Calculated properties

Crystal  Space group  Case  Method  Remark  Valence band maximum below the vacuum level [eV]
MgAg2SiSSe3  Cm  (010) surface, 16.2 Å film  r²SCAN  -  5.95
LaSeO3F  P21/m  (010) surface, 11.1 Å film  HSE12s  doubtful: the cells may differ in a second way, such as a distortion that only some of them made, so their differences needn't come from the stated change  7.42
PoHgSe2  C2/m, #12  sheet, 1 layer  revTPSS  -  5.42
KAuBr3  -  (100) film, about 11 Å thick (on the ordered crystal's own axes), with I for the outermost Br  HSE  -  5.88
GaNbO4  Pnc2, #30  (0 1 0) surface plane, 9.3 Å film  GGA-PBEsol  -  8.70
Pt2SSe3  -  neutral Pt-on-Se antisite (site 1 of 2) in a sheet, 24-atom cell  r²SCAN  doubtful  6.05
LiMgBN2  I-4m2  (100) surface, 11.3 Å film  r²SCAN  -  4.96
MgHg2ZnTe4  R3m  (11-20) surface, 11.3 Å film  HSE  -  5.56
KPb2C2O6F  P63/mmc, #194  sheet, 2 layers  HSE06+D3  -  6.16
Cd3Zn3S4Se2  C2, #5  (1 0 0) surface plane, 12.1 Å film  HSE12  -  6.75
In4Se3S  -  sheet  HSE03  doubtful  6.40
Ga2Si2O7  P21/c, #14  (0 1 0) surface plane, 9.4 Å film  HSE  -  8.89